Computed values

Q: What does vdW-DF give for ordered Cu2ZnSn0.5Ge0.5Se4 (Amm2) (remark: doubtful: it includes the strain energy of another functional's geometry)?
A: The Cu2ZnSnSe4–Cu2ZnGeSe4 mixing energy (I-42m endmembers as reference) is 1.713 meV/atom.

Task: estimate the r2SCAN+D3(BJ)-ATM result for Ga substituting for Al (site 2 of 3) in InAl3P3As (P1) (1 in 12) (remark: doubtful: it includes the strain energy of another functional's geometry).
Answer: ΔE_sub 0.41 eV

Task: estimate the SevenNet-0 (machine-learned potential) result for HfMnAu4 (P4/mmm).
Answer: cell volume per atom 18.0 Å3/atom

Task: estimate the r2SCAN+SOC result for substitutional Ir on the Pt site (site 2 of 3) in monoclinic Pt3Si (1 in 24) (remark: doubtful: it includes the strain energy of another functional's geometry).
Answer: ΔE_sub 0.47 eV

Q: What does PET-OMAD-S (machine-learned potential) give for a MgSc4PdCu2(11-20) slab (R-3m) (7.0 Å film)?
A: The surface energy σ is 1.16 J/m2.

Q: What does PET-OMAD-S (machine-learned potential) give for CuAu-ordered CuInS2?
A: The VRH shear modulus G is 23.48 GPa, the Young's modulus (Voigt–Reuss–Hill average) is 63.62 GPa, the elastic constant C11 is 118.3 GPa, the elastic constant C12 is 39.96 GPa, the elastic constant C13 is 62.59 GPa and the elastic constant C33 is 89.72 GPa.

Q: What does HISS give for a neutral Sn-on-Cu antisite defect in a sheet of Cu2SnBr6 (36-atom cell)?
A: The computed widest band gap in the vicinity of the Fermi level is 2.324 eV, the total magnetization of the cell is 1 μB and the highest spin magnetic moment among all atomic sites is 0.096 μB.

Task: estimate the HSE06+BSE result for an atomically thin sheet of CBiO3 (R-3m) (1 layer).
Answer: exciton binding energy (lowest direct state) 1.143 eV and energy of the lowest optically active exciton 2.238 eV

Q: What does PBEsol give for V5MnFe4 (P4/mmm)?
A: The compression modulus is 242 GPa.

Q: What does PBEsol give for a SrAgVTe3(010) slab (P21/m) (8.4 Å film)?
A: The surface energy σ is 0.55 J/m2.

Task: estimate the PBEsol result for BaPtO3 (P63mc) (remark: doubtful).
Answer: hole eff. mass (directional harmonic avg.) 2.581 m_0

Q: What does PET-OMAD-S (machine-learned potential) give for the (110) surface of Ta2WMo (P4mm) (6.8 Å film)?
A: The surface energy σ is 3.00 J/m2.

Task: estimate the r²SCAN result for Ti4Zn2AlGa5 (Cm).
Answer: D_calc 6.342 g/cm3, mean nearest-neighbour distance 2.688 Å, lattice parameter along the a axis 7.601 Å, length of lattice vector b 7.963 Å, lattice constant c 6.328 Å and conventional unit-cell parameter β 107.4 °

Task: estimate the HSE06 result for HfCuZn (P31m).
Answer: density of states within about 0.4 eV of the Fermi energy 0.464 states/eV per atom

Q: What does optB88-vdW give for a Pd2CuIn(100) slab (I4/mmm) (4.1 Å film) (remark: doubtful: it includes the strain energy of another functional's geometry)?
A: The surface energy σ is 1.37 J/m2.

Task: estimate the r2SCAN+rVV10 result for BaNiGe (Pnma).
Answer: density of states within about 0.4 eV of the Fermi energy 0.563 states/eV per atom